Simulation summary

Ag3Ga (P-6m2) / r²SCAN / interband ε2 at 3 eV: 5.8 / interband ε2 at 5 eV: 3.7